Simulation summary

## H-terminated Si(110) (one H per top Si atom) with 0.8 H per nm² replaced by Br, reaction H(surface) + 1/2 Br2(g) → Br(surface) + 1/2 H2(g), surface unit cell of 1.25 nm²
r²SCAN+rVV10 results
remark: this method missed its lab check on metals
average reaction energy from zero to this coverage: -1.41 eV